Calculated properties

Task: estimate the transition-state theory on ωB97M-V//r2SCAN+rVV10 result for the ligand transfer O* + SOF2 → O-SOF* + F*, which hands F to a top Si atom (originally bonded to 4 O) on amorphous SiO₂ with a free OH coverage of 1.4 per nm² (1.45 nm² slab cell) (remark: not checked against measurements; one patch of a glass that a learned potential made; the site is in a strained three-membered ring; the surface is metastable, as it has a lower form).
Answer: log10 r (r in s⁻¹ per free site) from the gas phase at 1 Torr, 150 °C -12.0, log10 r (r in s⁻¹ per free site) from the gas phase at 1 Torr, 250 °C -9.6, log10 r (r in s⁻¹ per free site) from the gas phase at 1 Torr, 350 °C -7.9, lg(k/s⁻¹) at 150 °C, reactant already adsorbed -5.8, lg(k/s⁻¹) at 250 °C, reactant already adsorbed -2.4 and lg(k/s⁻¹) at 350 °C, reactant already adsorbed -0.1